lone Pd atom on a substrate-free pristine 1T-PtS2 single layer was studied in HSE06+rVV10 on r²SCAN+rVV10 geometries (remark: not checked against measurements), where its cross-layer diffusion barrier starting at the landing site equals 3.75 eV.

Within RPBE//r²SCAN+rVV10, the etch step (*Si)SiCl3 → *SiCl + SiCl2(g) (SiCl2 leaving; once the site has reacted with 2 Cl2; Ge in place of one of the site's Si neighbours) on Cl-terminated Si(100)-(2×1), one Cl per dimer atom (surface unit cell of 1.18 nm²) (remark: r2SCAN+rVV10 missed its lab check on desorption; includes the strain of a crowded layer) is found to have a reaction energy to the separated products of -0.70 eV and a desorption energy of the volatile product of -0.72 eV.

Within ωB97M-V//PBE0-D3(BJ), the gas-phase reaction Bi(NEt2)3 + H2O → Bi(NEt2)2(OH) + HNEt2 (remark: not checked against measurements; the reactants first form a complex; the barrier from the reactants' complex may be much higher) is found to have a ΔH^‡ at 298 K for one step, referenced to isolated reactants of -1.9 kJ/mol, a single-step Gibbs energy of the transition state relative to separated reactants at 298 K and 1 bar of 45 kJ/mol, a single-step Gibbs energy of the transition state relative to separated reactants at 500 K and 1 bar of 77 kJ/mol and a single-step Gibbs energy of the transition state relative to separated reactants at 700 K and 1 bar of 109 kJ/mol.

A free-standing 1.79 nm thick (110) film of W [Im-3m] (8 atomic layers, 300 K, current along [001]) was studied in PBEsol on rescaled r²SCAN geometries (remark: not checked against measurements), where its width-normalised Sharvin conductance GSh/W equals 26.0 G₀/nm, its ballistic Landauer conductance per cross-sectional area G/A equals 1.13 ×10¹⁵ S/m², its ballistic conductance per area normalized to the bulk value equals 1.14 and its conductivity normalised by its bulk value at the same constant τ equals 0.986.

Within r²SCAN, cerium-doped HfO2, orthorhombic, space group Pbcn (No. 60), 6.25% cation-site doping (in-plane cell vectors of the polar phase's (001) plane scaled by -1% biaxial strain, own orientation of lowest energy, one special quasi-random Hf30Ce2O64 cell) (remark: not checked against measurements) is found to have an energy above the polar Pca2_1 film of 16.3 meV per formula unit.

Within HSE06 on r²SCAN+rVV10 geometries, P21/c ZrO2 co-doped with 6.25% Y and 3.12% Si on the cation sublattice, charge-compensated by vacancies on 1.56% of O sites (no applied stress, one SQS realization with cell contents Zr29Y2SiO63) (remark: not checked against measurements) is found to have an energy above the polar orthorhombic phase (Pca2_1) of -53.5 meV per formula unit.

The reaction O-H* + RuO4 → O-RuO3(OH)* at a full inhibitor layer of butylphosphonic acid (bound by BuPO3H2 + OH* → PC4H10O3* + H2O; 3.4 per nm²), less one molecule per cell, on a-SiO2 with a surface OH coverage of 4.1 per nm² (1.45 nm² surface unit cell) was studied in r²SCAN+rVV10 (remark: not checked against measurements; one patch of a glass that a learned potential made; the slab has a lower form), where its reaction energy with the products still adsorbed, referenced to the separated reactants equals 0.62 eV.

Within r²SCAN on HSE06 geometries, an oxygen-site vacancy in hafnia (HfO2) [No. 29] (charge +1, spin 1/2, on the O site with 3 Hf at a mean 2.10 Å, about C1 symmetry, nucleus: Hf with 7 O at 2.04 to 2.26 Å, 6.47 Å from the atom with the most spin) (remark: the electron may be partly the host's own) is found to have a spin density integrated over the atom's Voronoi cell of 0.005 electrons.